First-principles data

compound & symmetry & case & method & result & measured \\
\hline
AcRh2In2 & P4/nmm & - & DFT-r2SCAN & density 9.62 g/cm³; energy above competing phases 18 meV/atom; cohesive energy 4.49 eV/atom; states at Fermi level 0.46 per eV per atom & - \\
LaHSiO3 & P-62c & - & DFT-r2SCAN & density 4.65 g/cm³; energy above competing phases 21 meV/atom; cohesive energy 6.03 eV/atom & - \\
Sc3VO6 & Ibca & - & r2SCAN+U & density 4.06 g/cm³ & - \\
MgZrBi & P4/nmm & - & DFT-r2SCAN & density 7.35 g/cm³; energy above competing phases -97 meV/atom; cohesive energy 3.67 eV/atom; states at Fermi level 0.24 per eV per atom & - \\
Ra3MoN4 & Pbca & - & DFT-r2SCAN & density 7.44 g/cm³; energy above competing phases -58 meV/atom; cohesive energy 4.57 eV/atom & - \\
FeAl6 & Cmcm & - & DFT-r2SCAN & density 3.53 g/cm³; energy above competing phases 5 meV/atom; cohesive energy 3.88 eV/atom; states at Fermi level 0.32 per eV per atom & density = 3.45 g/cm³ (orthorhombic) \\
Rb2As3 & Fmmm & - & r2SCAN+rVV10 & density 3.81 g/cm³; energy above competing phases -22 meV/atom; cohesive energy 2.71 eV/atom & - \\
Sc3Si & Pm-3m & - & DFT-r2SCAN & density 3.32 g/cm³; energy above competing phases 152 meV/atom; cohesive energy 4.58 eV/atom; states at Fermi level 0.60 per eV per atom & - \\
In16ON16 & P1 & nonmagnetic calculation & DFT-r2SCAN & density 6.76 g/cm³; cohesive energy 3.64 eV/atom; states at Fermi level 0.003 per eV per atom & - \\
Mn4Al3 & C2/m & - & DFT-r2SCAN & density 4.94 g/cm³; energy above competing phases 112 meV/atom; cohesive energy 3.56 eV/atom; states at Fermi level 0.75 per eV per atom & - \\
LiNb2Te4 & P3m1 & - & DFT-r2SCAN & density 6.17 g/cm³; energy above competing phases 63 meV/atom; cohesive energy 3.99 eV/atom; states at Fermi level 0.56 per eV per atom & - \\
IrSb & P63/mmc & - & DFT-PBEsol & density 13.51 g/cm³; energy above competing phases 110 meV/atom; states at Fermi level 0.49 per eV per atom & - \\
SrCuGa & P213 & - & r2SCAN+rVV10 & density 5.26 g/cm³; energy above competing phases 20 meV/atom; cohesive energy 3.36 eV/atom; states at Fermi level 0.24 per eV per atom & - \\
ScAlTe3 & Cmc21 & - & rev-vdW-DF2 & density 4.85 g/cm³; energy above competing phases 5 meV/atom & - \\
Be7NiAl8Si8N24 & P1 & - & DFT-r2SCAN & density 3.39 g/cm³; energy above competing phases 60 meV/atom; cohesive energy 5.78 eV/atom & - \\
hexagonal Laves phase ScRu2 & - & - & DFT-r2SCAN & density 8.48 g/cm³; energy above competing phases -32 meV/atom; cohesive energy 5.94 eV/atom; states at Fermi level 1.01 per eV per atom & - \\
olivine-type calcium orthogermanate & - & - & r2SCAN+rVV10 & density 3.60 g/cm³; energy above competing phases -27 meV/atom; cohesive energy 5.69 eV/atom & density = 3.53 g/cm³ (γ, olivine type) \\
Ag2ZrTe3 & C2/m & - & r2SCAN+rVV10 & density 6.84 g/cm³; energy above competing phases 6 meV/atom; cohesive energy 3.84 eV/atom & - \\
CrSi2-type WAl2 & - & - & DFT-r2SCAN & density 8.67 g/cm³; energy above competing phases 162 meV/atom; cohesive energy 5.07 eV/atom; states at Fermi level 0.73 per eV per atom & - \\
Pb31VSe32 & I4/mmm & - & r2SCAN+rVV10 & density 8.15 g/cm³; energy above competing phases 15 meV/atom; cohesive energy 3.60 eV/atom & - \\
CaAg10Al2 & Fmmm & - & DFT-r2SCAN & density 8.15 g/cm³; energy above competing phases 21 meV/atom; cohesive energy 3.03 eV/atom; states at Fermi level 0.28 per eV per atom & - \\
Fe5Co6Ga & Immm & - & OFR2 & density 8.67 g/cm³; states at Fermi level 0.45 per eV per atom & - \\
RaSm2Mo4O16 & C2/c & - & DFT-HSE06 & density 5.66 g/cm³ & - \\
Cu2HgGeSe2S2 & C2 & - & r2SCAN+rVV10 & density 6.10 g/cm³; energy above competing phases 20 meV/atom; cohesive energy 3.41 eV/atom & - \\